First-principles data

PBEsol gives diffusion of tantalum along the Σ5 (210)[001] symmetrical tilt grain boundary in body-centered cubic molybdenum (remark: the same calculation in r2SCAN missed its lab check) an activation energy for migration of the Ta interstitial or interstitialcy along [001] of 1.38 eV. RPBE predicts that Ta transport along the Σ5 (001) twist grain boundary in fcc Rh (remark: the same calculation in r2SCAN missed its lab check; may depend on the cell's width) has an activation energy for migration of the Ta interstitial or interstitialcy along [310] of 1.03 eV and an activation energy for migration of the Ta interstitial or interstitialcy along [-130] of 1.05 eV.